DFT results

1. AlRh4 in I4/m, (110) facet, 8.4 Å film: EV93 calculated band gap 0.00 eV
2. VTi2Hf2N5 in R-3m, neutral Vac_{N} (next to 3 Ti and 3 V), 40-atom cell, from the pure elements: HSE06 hybrid DFT (remark: doubtful: it includes the strain energy of another functional's geometry) formation energy 1.53 eV
3. Al3CuAg4 in P2/m: r2SCAN+D4+SOC density of states within about 0.2 eV of the Fermi level 0.237 states/eV per atom
4. AlGa5N3P3 in Cm, neutral V_{P} (site 1 of 3), 36-atom cell, from the pure elements: BEEF-vdW (remark: doubtful: it includes the strain energy of another functional's geometry) formation energy 2.10 eV
5. InRhRuHf in F-43m, Al_{In}, 1 in 8: r2SCAN+SOC density of states within about 0.4 eV of the Fermi level 0.169 states/eV per atom
6. Ga3FeMg2 in Cmcm, (010) facet, 8.5 Å film: DFT (PBEsol) net magnetic moment 0.27 μB/atom
7. In2SiS3 in P-1, sheet, 3 layers: DFT-LDA ionization energy 5.02 eV
8. MoTaSiC3 in P3m1, Ge_{C} (next to 3 Mo and 1 Ta), 1 in 12: HSE06 hybrid DFT substitution energy 0.41 eV
9. Al2Bi2BaO7 in R32, Sn_{Bi}, 1 in 8: HISS (remark: doubtful) calculated widest gap near the Fermi level 2.389 eV
10. dicalcium cuprate in Immm: MS1 density of states within about 0.4 eV of the Fermi level 0.125 states/eV per atom
11. GaInSTe, two-dimensional (2D) nanosheet: SOGGA (remark: doubtful) ionization energy 5.94 eV
12. SnAlTi4C2 in P-6m2, (11-20) facet, 6.2 Å film: HSE06 hybrid DFT density of states within about 0.2 eV of the Fermi level 0.494 states/eV per atom
13. Ga2In2BAs5 in I-4m2, (100) facet, 5.9 Å film: r2SCAN+D3(BJ) surface energy 0.80 J/m2
14. SnAg5, (010)-oriented film, about 9 Å thick ({110} on the underlying cubic axes): DFT (PBEsol) (remark: doubtful) work function 4.12 eV
15. SnGe4SiN8 in F-43m: DFT (PBEsol) bulk modulus 232 GPa
16. Ga7AsSb6 in Imm2, Te substituting for Sb (site 3 of 3), 1 in 12: DFT (PBEsol) (remark: doubtful) substitution energy 0.18 eV
17. ZnAg2La5 in I4/mcm, neutral La_{Ag}, 32-atom cell, from the pure elements: AM05 (remark: doubtful: it includes the strain energy of another functional's geometry) formation energy 0.54 eV
18. HgMnCa4O6 in C2/m: r2SCAN meta-GGA density 5.314 g/cm³, mean distance to the nearest neighbour 2.300 Å, lattice constant a 5.831 Å, lattice constant b 9.992 Å, lattice constant c 5.825 Å, β of the conventional cell 109.5 °
19. ZrRhP in Pnma, Fe substituting for Rh, 1 in 8: MACE-MPA-0 (machine-learned potential) substitution energy 0.62 eV
20. Ti2Pt3Cu3 in R32, (10-10) surface, 10.1 Å film: HSE06 hybrid DFT calculated band gap 0.00 eV
21. Cs2MnSnTe4 in P-1, Bi substituting for Mn, 1 in 4: mBEEF net spin moment of the cell 14 μB, largest spin moment on one atom 4.415 μB
22. Al4Ni5Zr in P4/mmm, (110) facet, 6.1 Å film: DFT-LDA work function 4.32 eV
23. BiAlSr2O6 in I4/m, (100) facet, 5.6 Å film: HISS calculated smallest direct gap 3.299 eV
24. Al3Ag7 in P-1, Zn_{Al} (next to 12 Ag), 1 in 9: HSE06 hybrid DFT density of states within about 0.4 eV of the Fermi level 0.239 states/eV per atom
25. Al3N2As in Cmc21: DFT (PBEsol) formation energy -1.00 eV/atom
26. Sc3Y5As2P6 in R-3m: HSE06 hybrid DFT formation energy -1.75 eV/atom
27. Al2CuSe3I in Cm: r2SCAN+D3(BJ)-ATM volume 25.0 Å³/atom
28. Mn2CaNAs in Cmcm, neutral Mn_{As}, 30-atom cell: HSE06 hybrid DFT calculated gap between filled and empty levels 0.000 eV, net spin moment of the cell 6 μB, largest spin moment on one atom 4.245 μB
29. fergusonite lanthanum niobate, Se_{Nb}, 1 in 4: r2SCAN meta-GGA calculated gap between filled and empty levels 1.183 eV
30. InGeTe3 in P-31m, sheet, 4 layers: rVV10 (remark: doubtful: the gap is so narrow that the bands may be inverted) mean electron effective mass 0.05 m_e
31. ZnHgSSe in Cm, Au substituting for Zn, under -3% of biaxial strain in the (10-10) plane (on the ordered crystal's own axes), 25% Au: DFT (PBEsol) lattice constant a 7.358 Å, lattice constant b 3.939 Å, lattice constant c 6.485 Å, mean distance from the doped site to its 4 nearest neighbours 2.500 Å, change in volume per atom 1.218 %
32. orthorhombic CuSrO2, W_{Cu}, 1 in 8: r2SCAN+SOC (remark: doubtful: it includes the strain energy of another functional's geometry) substitution energy -0.93 eV